| Crystal | System | Functional | Remark | 298 K enthalpy referenced to the isolated reactants [kJ/mol] |
|---|---|---|---|---|
| entrance-channel complex of the gas-phase ScHBr2 + BH3 → ScH2Br + BH2Br exchange reaction | singlet | ωB97M-V//ωB97X-D3(BJ) | not checked against measurements | -231.7 |